We ran hybrid DFT (HSE06) on BaSrBr2I2 (Imma) (remark: doubtful: it includes the strain energy of another functional's geometry) and found that its E_mix (ref. BaBrI and SrBrI, both P4/nmm) is 4.604 meV atom⁻¹.